DFT results

- GdSnC in P4/nmm, fixed GdSnO cell: GGA-PBEsol density of states within about 0.2 eV of the Fermi energy 0.655 states/eV per atom, largest on-site spin moment 6.770 μB
- LaCuO3 in R-3c: AM05 density of states within about 0.2 eV of the Fermi energy 0.278 states/eV per atom
- AlSn3Cu2 in Fmm2, uniaxial strain ε = -2.4% along [010]: PBEsol+D3 density of states within about 0.2 eV of the Fermi energy 0.363 states/eV per atom
- CoNi2Ga in P4/mmm, uniaxial strain ε = -2% along [001]: r²SCAN+rVV10 density of states within about 0.2 eV of the Fermi energy 0.589 states/eV per atom, mean Fermi velocity ⟨vF⟩ 2.874 10⁵ m/s, spin polarisation near the Fermi level -63.73 %, largest on-site spin moment 1.788 μB, E_strained − E_unstrained 1.943 meV atom⁻¹, uniaxial tensile stress (negative in compression) -2.678 GPa
- TiPt2Ni in I-4m2: HSE density of states within about 0.2 eV of the Fermi energy 0.396 states/eV per atom, mean Fermi velocity ⟨vF⟩ 4.958 10⁵ m/s
- RaNiBr6 in R-3m: SOGGA density of states within about 0.2 eV of the Fermi energy 0.405 states/eV per atom
- A15 Ti3Hg in Pm-3n: r²SCAN density of states within about 0.2 eV of the Fermi energy 0.791 states/eV per atom
- TiNbRu2 in P4/mmm, +2.4% shear, axes [100] and [001]: AM05 density of states within about 0.2 eV of the Fermi energy 0.996 states/eV per atom, mean Fermi velocity ⟨vF⟩ 3.279 10⁵ m/s, E_strained − E_unstrained 2.430 meV atom⁻¹, shear stress τ 2.163 GPa
- Co2RuSi2 in I4/mmm, +1% biaxial strain in the (001) plane: HSE density of states within about 0.2 eV of the Fermi energy 0.558 states/eV per atom, E_strained − E_unstrained 1.914 meV atom⁻¹, average in-plane normal stress (+ tensile, − compressive) 2.503 GPa
- Au2AgSn2 in P-3m1: DFT-LDA density of states within about 0.2 eV of the Fermi energy 0.341 states/eV per atom
- ZrCoNiZn in F-43m: DFT-LDA density of states within about 0.2 eV of the Fermi energy 0.838 states/eV per atom, mean Fermi velocity ⟨vF⟩ 3.173 10⁵ m/s
- Nb4SiGeC2 in P-6m2: SG4 density of states within about 0.2 eV of the Fermi energy 0.386 states/eV per atom
- V2NbSi2 in P4/mbm: r²SCAN density of states within about 0.2 eV of the Fermi energy 0.753 states/eV per atom
- Mg3AuN in Pm-3m: GGA-PBEsol density of states within about 0.2 eV of the Fermi energy 0.270 states/eV per atom, G_Hill 52.51 GPa, VRH-averaged elastic modulus E 132.1 GPa, C11 155.5 GPa, C12 58.38 GPa, C44 55.30 GPa
- Ti2WAl in P4/mmm: MS-PBEl density of states within about 0.2 eV of the Fermi energy 0.577 states/eV per atom, mean Fermi velocity ⟨vF⟩ 4.070 10⁵ m/s
- MgHf3P4 in Pm-3m: r²SCAN density of states within about 0.2 eV of the Fermi energy 0.254 states/eV per atom
- Ga5N4As in Imm2: r²SCAN+SOC density of states within about 0.2 eV of the Fermi energy 0.047 states/eV per atom
- Cd2SnS2Te in P3m1: GGA-PBEsol density of states within about 0.2 eV of the Fermi energy 0.127 states/eV per atom, G_Hill 24.39 GPa, VRH-averaged elastic modulus E 65.03 GPa, C11 97.66 GPa, C12 51.45 GPa, C13 49.16 GPa
- PtGe in P3m1: r²SCAN density of states within about 0.2 eV of the Fermi energy 0.503 states/eV per atom
- PdSe2F in C222_1: HSE density of states within about 0.2 eV of the Fermi energy 0.334 states/eV per atom
- PbGe in P6_3mc: DFT-LDA density of states within about 0.2 eV of the Fermi energy 0.084 states/eV per atom
- HfFe4Pd in F-43m: r²SCAN density of states within about 0.2 eV of the Fermi energy 0.737 states/eV per atom, spin polarisation near the Fermi level -67.15 %, largest on-site spin moment 2.634 μB
- MnAu2 in Immm: OFR2 density of states within about 0.2 eV of the Fermi energy 0.300 states/eV per atom, mean Fermi velocity ⟨vF⟩ 8.569 10⁵ m/s, spin polarisation near the Fermi level -0.99 %, largest on-site spin moment 3.926 μB; vs expt.: MnAu2 (tetragonal, I4/mmm): ordered moment 3.04 μB (for Mn, 290 K)
- Sc6RuP2 in P-62m: GGA-PBEsol density of states within about 0.2 eV of the Fermi energy 1.150 states/eV per atom, G_Hill 44.22 GPa, VRH-averaged elastic modulus E 115.1 GPa, C11 148.0 GPa, C12 87.84 GPa, C13 67.02 GPa